DFT results

| formula | space group | case | theory | result |
|---|---|---|---|---|
| hexagonal TaRuN$_2$ | P6$_3$/mmc, No. 194 | - | DFT (PBEsol) | density 12.65 g/cc; average nearest-neighbor distance ⟨d$_{NN}$⟩ 2.173 angstrom; unit-cell parameter a 2.934 angstrom; lattice parameter c 10.92 angstrom; mean distance d$_{avg}$ of the 6 nearest atoms from the Ta site 2.170 angstrom |
| monoclinic Si$_8$C$_7$Ge | Pm, No. 6 | under uniaxial strain of +0.75% in the [001] direction | DFT (PBE) | calculated energy band gap 0.00 eV |
| monoclinic GaAlO$_3$ | Cm, No. 8 | -3% isotropic strain within the (001) plane | SevenNet-0+D3(BJ) (machine-learned potential) | cell volume per atom 9.7 A^3/atom |
| Ni3Pb2S2 | R-3m | - | PET-OMat-S (machine-learned potential) | formation enthalpy -0.33 eV atom⁻¹ |
| rhombohedral TiVC$_2$ | R-3m, No. 166 | -2% isotropic strain within the (11-20) plane | vdW-DF | density of states N(E) averaged over approximately E$_F$ ± 0.2 eV 0.405 states/eV per atom; ⟨v$_F$⟩ 4.125 10⁵ m/s |
| tetragonal Sr$_5$Ge$_3$H | I4/mcm, No. 140 | - | PET-OMAD-S (machine-learned potential) | lowest Γ-point phonon frequency excluding acoustic modes (imaginary reported as negative) 29.10 1/cm |
| trigonal InBNP | P3m1, No. 156 | - | optB88-vdW | lowest Γ-point phonon frequency excluding acoustic modes (imaginary reported as negative) 24.89 1/cm |
| Mo2VSnS8 | P-6m2 | - | PBE+D3(BJ) | calculated energy band gap 0.00 eV |